Simulation summary

Calculations on MgHgZn2Te2Se2 (C2) with DFT-LDA (remark: doubtful: it includes the strain energy of another functional's geometry) yield a mixing energy relative to MgHgZn$_2$Se$_4$ and MgHgZn$_2$Te$_4$ in the I$\bar{4}$2m structure of 7.657 meV atom⁻¹.